the reaction Al(CH3CH(CH2)CH3)2(acac)* → Al(CH3CH(CH2)CH3)2* + acac* on Al/Rh-terminated RhAl(110), acac: acetylacetonate
functional: optB88-vdW//rev-vdW-DF2
remark: the same calculation in rev-vdW-DF2 missed its lab check; the barrier may be too low, as DFT didn't follow the whole path; DFT didn't follow the whole path
energy barrier for the surface reaction from the adsorbed initial state: 0.96 eV
TS energy vs. gas-phase reactant: -0.89 eV

the reaction Mo(OH)* → Mo* + OH* on Mo(111)
functional: rev-vdW-DF2
remark: this method missed its lab check
energy barrier for the surface reaction from the adsorbed initial state: 0.68 eV

elementary step CH3C(O)2CC(CH)O* + * → CH3C(O)O* + CHC(C)O* on Ru(10-15)
functional: optB88-vdW//rev-vdW-DF2
remark: the same calculation in rev-vdW-DF2 missed its lab check
energy barrier for the surface reaction from the adsorbed initial state: 0.70 eV

reaction HF* → F* + H* on Si/Ti-terminated C54-TiSi2(131) (axes a < b < c)
functional: r2SCAN+rVV10//rev-vdW-DF2
remark: the same calculation in rev-vdW-DF2 missed its lab check
energy barrier for the surface reaction from the adsorbed initial state: 0.01 eV
TS energy vs. gas-phase reactant: -0.90 eV

the reaction ring-C6* → chain-C6* on Al-terminated Al3Ti(110), chain-C6: a chain of bare carbon atoms, ring-C6: a ring of bare carbon atoms
functional: RPBE//rev-vdW-DF2
remark: the surface itself rearranges
energy barrier for the surface reaction from the adsorbed initial state: 0.68 eV

loss of one O atom from adsorbed CH2CHCH2O to the Rh(111) surface, leaving CH2CHCH2* and O*
functional: RPBE//rev-vdW-DF2
energy barrier for the surface reaction from the adsorbed initial state: 0.69 eV

CCCCC(a) → CCCC(a) + C(a) on the iridium (211) surface
functional: r2SCAN+rVV10//rev-vdW-DF2
remark: the same calculation in rev-vdW-DF2 missed its lab check
energy barrier for the surface reaction from the adsorbed initial state: 1.38 eV

elementary step CH3CH(CH3)NCCHNC(CH3)CH3* → CH3CH(CH3)NCCHN* + CH3CCH3* on CoSi(100) with mixed Co/Si termination
functional: optB88-vdW//rev-vdW-DF2
remark: the same calculation in rev-vdW-DF2 missed its lab check
energy barrier for the surface reaction from the adsorbed initial state: 1.11 eV
TS energy vs. gas-phase reactant: -2.43 eV

fragmentation of adsorbed CH3N(CH2)CH2CH2N(CH3)CH3 into CH3N(CH3)CH2CH2NCH3 and CH2 adspecies on Si-terminated CoSi2(111)
functional: rev-vdW-DF2
remark: this method missed its lab check
energy barrier for the surface reaction from the adsorbed initial state: 0.57 eV

CHNH* → CH* + NH* on Si-terminated PtSi(011) (b < a < c)
functional: RPBE//rev-vdW-DF2
energy barrier for the surface reaction from the adsorbed initial state: 2.17 eV

the reaction Ta(CH3O)3(NH)* → Ta(CH3O)2(NH)* + CH3O* on N-terminated ε-TaN(10-11)
functional: RPBE//rev-vdW-DF2
energy barrier for the surface reaction from the adsorbed initial state: 0.43 eV

dissociation of adsorbed AlBr into adsorbed Al and adsorbed Br on Al/Sc-terminated Al3Sc(111)
functional: r2SCAN+rVV10//rev-vdW-DF2
remark: the same calculation in rev-vdW-DF2 missed its lab check
energy barrier for the surface reaction from the adsorbed initial state: 0.32 eV
TS energy vs. gas-phase reactant: -2.23 eV

SiF2N(CH3)2(ads) → N(CH3)2(ads) + SiF2(ads) on Si-terminated t-MoSi2(112)
functional: rev-vdW-DF2
remark: this method missed its lab check
energy barrier for the surface reaction from the adsorbed initial state: 0.69 eV

the reaction HCHO* → CH2* + O* on Al/Ir-terminated IrAl(110)
functional: optB88-vdW//rev-vdW-DF2
remark: the same calculation in rev-vdW-DF2 missed its lab check
energy barrier for the surface reaction from the adsorbed initial state: 0.40 eV
TS energy vs. gas-phase reactant: -0.94 eV

CH3NCHC(CH2)OH* → CH3NCHC(CH2)O* + H* step on the Ni-terminated δ-Ni2Si(100) slab (axes b < a < c)
functional: RPBE//rev-vdW-DF2
energy barrier for the surface reaction from the adsorbed initial state: 1.02 eV
TS energy vs. gas-phase reactant: 0.24 eV

the reaction CHCHCHC* → CCHCHC* + H* on Al-terminated γ-TiAl(110)
functional: RPBE//rev-vdW-DF2
energy barrier for the surface reaction from the adsorbed initial state: 0.67 eV

Al(N(CH3)2)2* → Al(N(CH3)2)* + N(CH3)2* on the Al/Co-terminated CoAl(110) surface
functional: RPBE//rev-vdW-DF2
energy barrier for the surface reaction from the adsorbed initial state: 0.51 eV

CNH2(a) → NH2(a) + C(a) on the cobalt (0001) surface
functional: rev-vdW-DF2
remark: this method missed its lab check
energy barrier for the surface reaction from the adsorbed initial state: 1.62 eV

reaction Cu(acac)2* → Cu(CH3C(O)CHC(CH2)O)(acac)* + H* on Al-terminated θ-CuAl2(001) precovered with 2.7 C2H5 per nm², 1.83 nm² cell, acac: acetylacetonate
functional: RPBE//rev-vdW-DF2
remark: the surface itself rearranges; a bond is so stretched that an adsorbate may be little more than its pieces; it may split as it lands
energy barrier for the surface reaction from the adsorbed initial state: 0.75 eV

reaction AlH(Cp)* → Al(Cp)* + H* on Al-terminated RuAl(100)
functional: optB88-vdW//rev-vdW-DF2
remark: the same calculation in rev-vdW-DF2 missed its lab check
energy barrier for the surface reaction from the adsorbed initial state: 0.55 eV

reaction Ti(N(CH3)2)2NCl* → Ti(N(CH3)2)2N* + Cl* on N/Ti-terminated TiN(100)
functional: rev-vdW-DF2
remark: this method missed its lab check
energy barrier for the surface reaction from the adsorbed initial state: 0.86 eV

cyclo[CH(SiCl)CHCHCHCH](ads) → cyclo[CH(Si)CHCHCHCH](ads) + Cl(ads) on the mixed Ru/Si-terminated (110) surface of CsCl-structured RuSi
functional: optB88-vdW//rev-vdW-DF2
remark: the same calculation in rev-vdW-DF2 missed its lab check
energy barrier for the surface reaction from the adsorbed initial state: 0.95 eV

I loss from adsorbed AlI3 to give AlI2* and I* on Al/Ni-terminated NiAl(110) with 12.8 atoms/nm² of predeposited Al, lateral cell area: 0.94 nm²
functional: optB88-vdW//rev-vdW-DF2
remark: the same calculation in rev-vdW-DF2 missed its lab check on clean surfaces' barriers
energy barrier for the surface reaction from the adsorbed initial state: 0.28 eV
TS energy vs. gas-phase reactant: -1.69 eV

the reaction (CH3)3CN* → CH3C(CH2)(CH3)N* + H* on Al-terminated Al3Ta(110)
functional: rev-vdW-DF2
remark: this method missed its lab check
energy barrier for the surface reaction from the adsorbed initial state: 1.87 eV

the reaction SiBrI3* → SiBrI2* + I* on Si-terminated NbSi2(10-12)
functional: rev-vdW-DF2
remark: this method missed its lab check; it probably has a faster way to split
energy barrier for the surface reaction from the adsorbed initial state: 0.01 eV
TS energy vs. gas-phase reactant: -0.88 eV

the reaction MoO(NH3)(OH)* → MoO2(NH3)* + H* on Mo/N-terminated β-Mo2N(001)
functional: rev-vdW-DF2
remark: this method missed its lab check
energy barrier for the surface reaction from the adsorbed initial state: 0.76 eV

dissociation of adsorbed Ni(CO)4 into adsorbed Ni(CO)3 and CO on Ni/Si-terminated NiSi(010) (lattice parameters b < a < c)
functional: optB88-vdW//rev-vdW-DF2
remark: the same calculation in rev-vdW-DF2 missed its lab check; it probably has a faster way to split
energy barrier for the surface reaction from the adsorbed initial state: 0.20 eV
TS energy vs. gas-phase reactant: -1.28 eV

cyclo[CH(SiI3)CHCHCHCH]* → C5H5* + SiI3* on the Si-terminated (011) surface of MnP-type RhSi (b < a < c)
functional: r2SCAN+rVV10//rev-vdW-DF2
remark: the same calculation in rev-vdW-DF2 missed its lab check; a reactant or product has no intact minimum
energy barrier for the surface reaction from the adsorbed initial state: 1.34 eV
TS energy vs. gas-phase reactant: -0.80 eV

the reaction SiHCH3* → CH3* + SiH* on Si-terminated ZrSi2(021) (axes c < a < b)
functional: rev-vdW-DF2
remark: this method missed its lab check
energy barrier for the surface reaction from the adsorbed initial state: 1.47 eV